Computed values

Calculations on CaPtSn2 (Cmcm) with r2SCAN yield a ħω_p (intraband, unscreened) of 4.62 eV, a lowest principal unscreened plasma frequency of 4.39 eV, a position of the lowest plasmon resonance of 13.43 eV, a solar absorptance α_s (opaque) of 44 %, a VLT (10 nm film) of 24 % and a spectral width of the indefinite-permittivity range of 0.00 eV.
Calculations on Pd3GeSe (Pmc21, No. 26) with r2SCAN yield a ħω_p (intraband, unscreened) of 2.68 eV, a lowest principal unscreened plasma frequency of 2.13 eV, a position of the lowest plasmon resonance of 13.86 eV, a −ε_1/ε_2 at 633 nm of 0.04, a solar absorptance α_s (opaque) of 43 % and a VLT (10 nm film) of 27 %.
With r2SCAN, we obtain for Sr3LaB24 (Cmmm, No. 65) a ħω_p (intraband, unscreened) of 3.14 eV, a lowest principal unscreened plasma frequency of 2.48 eV, a position of the lowest plasmon resonance of 1.16 eV, a threshold photon energy ħω_ib for interband absorption of 2.14 eV, an extent of the optically clear region above the plasmon energy of 0.98 eV and a solar absorptance α_s (opaque) of 68 %.
With r2SCAN, we obtain for CaCu2P2 (P4/nmm, No. 129) a ħω_p (intraband, unscreened) of 4.59 eV, a lowest principal unscreened plasma frequency of 2.36 eV, a position of the lowest plasmon resonance of 16.75 eV, a solar absorptance α_s (opaque) of 50 %, a VLT (10 nm film) of 50 % and a spectral width of the indefinite-permittivity range of 0.66 eV.
With r2SCAN, we obtain for Sc2NbPd9 (P4/mmm, No. 123) a ħω_p (intraband, unscreened) of 3.21 eV, a lowest principal unscreened plasma frequency of 3.02 eV, a position of the lowest plasmon resonance of 9.12 eV, a solar absorptance α_s (opaque) of 43 %, a VLT (10 nm film) of 13 % and a spectral width of the indefinite-permittivity range of 0.00 eV.
Calculations on Ca2Ir12Si7 (P-6, No. 174) with r2SCAN yield a ħω_p (intraband, unscreened) of 1.57 eV, a lowest principal unscreened plasma frequency of 1.06 eV, a position of the lowest plasmon resonance of 21.74 eV, a solar absorptance α_s (opaque) of 45 %, a VLT (10 nm film) of 22 % and a spectral width of the indefinite-permittivity range of 0.00 eV.
With r2SCAN, we obtain for Y3IrAl3SnGe (P-6, No. 174) a ħω_p (intraband, unscreened) of 2.88 eV, a lowest principal unscreened plasma frequency of 2.72 eV, a position of the lowest plasmon resonance of 15.13 eV, a solar absorptance α_s (opaque) of 53 %, a VLT (10 nm film) of 21 % and a spectral width of the indefinite-permittivity range of 0.00 eV.
Calculations on KPt4B4 (I4/m, No. 87) with r2SCAN yield a ħω_p (intraband, unscreened) of 3.89 eV, a lowest principal unscreened plasma frequency of 3.55 eV, a position of the lowest plasmon resonance of 16.36 eV, a solar absorptance α_s (opaque) of 46 %, a VLT (10 nm film) of 26 % and a spectral width of the indefinite-permittivity range of 0.00 eV.
Calculations on Zr3NiIrAuZn3 (P-6, No. 174) with r2SCAN yield a ħω_p (intraband, unscreened) of 3.23 eV, a lowest principal unscreened plasma frequency of 2.63 eV, a position of the lowest plasmon resonance of 14.03 eV, a solar absorptance α_s (opaque) of 42 %, a VLT (10 nm film) of 17 % and a spectral width of the indefinite-permittivity range of 0.00 eV.
Calculations on LaCu3Ge (Cmcm) with r2SCAN yield a ħω_p (intraband, unscreened) of 3.61 eV, a lowest principal unscreened plasma frequency of 3.29 eV, a position of the lowest plasmon resonance of 13.72 eV, a −ε_1/ε_2 at 633 nm of 0.63, a solar absorptance α_s (opaque) of 40 % and a VLT (10 nm film) of 38 %.
Calculations on InZr4S8 (R-3m, No. 166) with r2SCAN+rVV10 yield a ħω_p (intraband, unscreened) of 1.98 eV, a lowest principal unscreened plasma frequency of 0.83 eV, a position of the lowest plasmon resonance of 18.58 eV, a solar absorptance α_s (opaque) of 71 %, a VLT (10 nm film) of 57 % and a spectral width of the indefinite-permittivity range of 0.12 eV.
Calculations on YSc2Ir3 (P4/mmm) with r2SCAN yield a ħω_p (intraband, unscreened) of 5.17 eV, a lowest principal unscreened plasma frequency of 4.50 eV, a position of the lowest plasmon resonance of 12.49 eV, a −ε_1/ε_2 at 633 nm of 0.80, a solar absorptance α_s (opaque) of 37 % and a VLT (10 nm film) of 41 %.